Simulation summary

Task: estimate the DFT-r2SCAN result for Li on the Mo site (Li_Mo) in Cr3Si-type Mo3Al (1/24 substitution).
Answer: electronic DOS in a window of about ±0.4 eV centered on the Fermi energy 0.494 states/eV per atom

Task: estimate the DFT-r2SCAN result for O on the N site (O_N) in Ba2IrGaN [P4/mmm] (doped with 25% oxygen) (remark: doubtful: the cells may differ in a second way, such as a distortion that only some of them made, so their differences needn't come from the stated change).
Answer: electronic DOS in a window of about ±0.4 eV centered on the Fermi energy 0.540 states/eV per atom

Q: What does r²SCAN+SOC give for In on the Ge site (In_Ge) (next to 2 Ge, 2 Ta and 7 V) in Ta3V7Ge6 [P-62m] (1/12 substitution)?
A: The electronic DOS in a window of about ±0.4 eV centered on the Fermi energy is 0.617 states/eV per atom.

Q: What does HSE12s give for MoPtNi2 [Pnma]?
A: The electronic DOS in a window of about ±0.4 eV centered on the Fermi energy is 0.524 states/eV per atom.

Q: What does DFT-HSE06 give for Hg on the In site (Hg_In) (12-fold site) in LaMnIn5 [P4/mmm] (1/20 substitution)?
A: The electronic DOS in a window of about ±0.4 eV centered on the Fermi energy is 0.400 states/eV per atom, the spin polarization near the Fermi level is -6.43 %, the total spin moment ms of the cell is 15.1 μ_B and the largest on-site spin moment is 4.122 μ_B.

Q: What does DFT-PBEsol give for BaCaGa2Si2 [P63/mmc]?
A: The electronic DOS in a window of about ±0.4 eV centered on the Fermi energy is 0.367 states/eV per atom.

Q: What does r²SCAN+D3(BJ) give for Ta2Sn3Se10 [P-1]?
A: The electronic DOS in a window of about ±0.4 eV centered on the Fermi energy is 0.229 states/eV per atom.

Task: estimate the optB88-vdW result for AuInSn [Cm].
Answer: electronic DOS in a window of about ±0.4 eV centered on the Fermi energy 0.384 states/eV per atom